Simulation summary

Calculations on ordered Zr0.5Hf0.5S1.5Te0.5 [Cm] with r2SCAN+D3(BJ) yield a mass density of 5.459 g/cm³, a mean nearest-neighbour distance of 2.592 Å, a unit-cell edge length a of 25.87 Å, a b lattice parameter of 3.720 Å, a lattice parameter c of 6.437 Å and a β angle of the conventional unit cell of 104.3 degrees. With r2SCAN meta-GGA, we obtain for MgHg2Se3 [Cm] an E_f of -0.65 eV atom⁻¹.